Calculated properties

Within RPBE, an N dangling bond (backed by two Ga and one Al) near the interface of Si3N4 on the polar faces of Al0.25Ga0.75N (1.0 Å into the Al0.25Ga0.75N from interface 2, the N face, (000-1), of Al0.25Ga0.75N against Si3N4, total charge 0, reaction: N• + H2 → N-H + H) (remark: one path at one site in one model; the bonds that change differ from those named; the released atom ends up bonded, not free; an end point may not be fully relaxed; the path dips below its start; not checked against measurements) is found to have an EIS relative to neutral DB + H2(g) of 0.78 eV.
Within PBE0-D3(BJ)//ωB97X-D3(BJ), the gas-phase dissociative electron attachment e⁻ + SnCl3(NMe2) → SnCl2(NMe2)⁻ + Cl (remark: not checked against measurements) is found to have a 0 K thermochemical limit for the reaction of 0.21 eV.
a single Ir adatom on Ir(111) with Cr in a quarter of its top layer was studied in PBEsol (remark: the added element's arrangement is assumed), where its adatom–Cr bond length (shortest) at the most stable site equals 2.19 Å, its adatom height at the lowest-energy site, relative to the outermost atom of the clean surface equals 1.61 Å, its Bader charge at the lowest-energy site equals -0.25 e and its abs(ms) of the adatom from Hirshfeld partitioning, lowest-energy adsorption site equals 0.19 μB.
Within r2SCAN, a carbon antisite on the silicon site paired with a chlorine dopant on a carbon site in 4H-SiC (4H polytype, charge +1, Cs symmetry) is found to have a mean separation of the defect's carbon atom from 3 neighbouring carbon atoms of 1.613 Å and a total spin moment m_spin of 0 μB.
the gas-phase reaction BiBr3 + H2O → BiBr2(OH) + HBr was studied in transition-state theory on PBE0-D3(BJ)//ωB97M-V (remark: not checked against measurements; the saddle lies below the separated products; the barrier from the reactants' complex may be much higher), where its log10 of the effective first-order rate constant in s⁻¹ for 100 Pa of coreactant at 200 °C equals -3.1, its log10 of the effective first-order rate constant in s⁻¹ for 100 Pa of coreactant at 300 °C equals -2.0 and its log10 of the effective first-order rate constant in s⁻¹ for 100 Pa of coreactant at 400 °C equals -1.2.
the reaction SiCH3* → CH3* + Si* on Si-terminated TiSi(210) (axes b < c < a) was studied in RPBE//rev-vdW-DF2, where its forward barrier Ea,fwd, referenced to the adsorbed reactant equals 0.92 eV.
the reaction CH3CHCH* → CH2CHCH* + H* on Si-terminated hexagonal MoSi2(10-11) was studied in r²SCAN+rVV10//rev-vdW-DF2 (remark: not checked against measurements), where its ΔE_rxn (species adsorbed separately) equals -0.12 eV.
Within PBEsol, monolayer In2S3 in the α-In2Se3 structure (in a form with sixfold metals and the middle anion moved towards a lower metal, on its own relaxed lattice) (remark: not checked against measurements) is found to have a ΔE relative to the polar phase of -52.78 meV per 5-atom cell.
Within HSE06 ΔSCF on r²SCAN+rVV10 geometries, a C atom (in C11H20O2; bonded to 2 C and O) of reacted 2,2,6,6-tetramethyl-3,5-heptanedione (enol) (turned into C12H23O2 (with CH3 from the slab, on Si)) on amorphous SiO2 surface with Si-CH3 species at an areal density of 4.1 nm⁻² (coverage 0.34 per nm²) (remark: not checked against measurements; one small patch, and a learned potential made the glass; other products may be lower) is found to have a core-level C 1s binding-energy shift (relative to C bonded to O and 2 C in gaseous Hthd, 1.32, 1.37 and 1.51 Å from its heavy neighbours) of -1.72 eV.
Within r²SCAN+rVV10, a Rh adatom on Cu(111) (unreacted with the surface) (remark: this method missed its lab check) is found to have a −E_ads, relative to the free atom (positive for stable adsorption) of 3.47 eV.
Within HSE06, a titanium dopant on a zirconium site in monoclinic ZrO2 (remark: this charge state isn't settled) is found to have a minimum Ti–O interatomic distance in charge state -2 of 2.14 Å and a magnitude of the Ti displacement from its lattice site for defect charge -2 of 0.06 Å.
Within PBEsol, AgCd in Pm-3m (r2SCAN structure) (remark: the lattice has imaginary phonons at 295 K in one or more functionals) is found to have a product of bulk resistivity and electron mean free path, ρ₀λ, for constant mean free path of 9.06 ×10⁻¹⁶ Ω m².